Simulation summary

Au$_2$Ti [I4/mmm, No. 139] by GGA-PBEsol => lattice constant a 3.423 Å, lattice constant c 8.499 Å, density 14.74 g/cm³, mean distance to the nearest neighbour 2.796 Å, shortest distance from Ti to its first shell of neighbours 2.796 Å, longest distance from Ti to its first shell of neighbours 2.850 Å; vs experiment: a = 3.419, c = 8.514 Å (C11b)
NiVO4 [P2/c], -0.75% uniaxial strain along [010] by r²SCAN => lattice constant a 4.323 Å, lattice constant b 5.333 Å, lattice constant c 4.802 Å, density 5.209 g/cm³, mean distance to the nearest neighbour 1.824 Å, shortest distance from Ni to its first shell of neighbours 1.901 Å
Ca$_4$Co$_3$Ir$_3$Pb$_2$ [R$\bar{3}$m, No. 166], under biaxial strain of +1% in the (0001) plane by r²SCAN => lattice constant a 5.546 Å, lattice constant c 26.91 Å, density 9.230 g/cm³, mean distance to the nearest neighbour 2.858 Å, shortest distance from Ca to its first shell of neighbours 3.024 Å, longest distance from Ca to its first shell of neighbours 3.549 Å
InAl3SbAs3 [P3m1], +2% biaxial strain in the (0001) plane by HSE => lattice constant a 4.248 Å, lattice constant c 13.59 Å, density 4.241 g/cm³, mean distance to the nearest neighbour 2.510 Å, shortest distance from In to its first shell of neighbours 2.623 Å, longest distance from In to its first shell of neighbours 2.822 Å
MnFeCo4Ga2 [R3m], +3.6% biaxial strain in the (11-20) plane by GGA-PBEsol => lattice constant a 4.067 Å, lattice constant c 40.59 Å, density 8.594 g/cm³, mean distance to the nearest neighbour 2.419 Å, shortest distance from Ga to its first shell of neighbours 2.411 Å, longest distance from Ga to its first shell of neighbours 2.987 Å
BiSbSc$_2$ [R$\bar{3}$m, No. 166] by r²SCAN => lattice constant a 4.202 Å, lattice constant c 20.61 Å, density 6.648 g/cm³, mean distance to the nearest neighbour 2.960 Å
HfS$_6$TaZr [P3m1, No. 156], pressurized to 0.5 GPa by r²SCAN+D3(BJ) => lattice constant a 3.544 Å, lattice constant c 17.41 Å, density 5.636 g/cm³, mean distance to the nearest neighbour 2.517 Å, shortest distance from Hf to its first shell of neighbours 2.515 Å, longest distance from Hf to its first shell of neighbours 2.518 Å
HInS [Pm, No. 6], +2% uniaxial deformation along [001] by HSE06+D3 => lattice constant a 3.869 Å, lattice constant b 10.44 Å, lattice constant c 3.947 Å, density 3.579 g/cm³, mean distance to the nearest neighbour 1.925 Å, shortest distance from S to its first shell of neighbours 2.514 Å